r2SCAN predicts that ZrAl26B54 (P6/mmm) has a cell volume per atom of 8.6 Å³ per atom.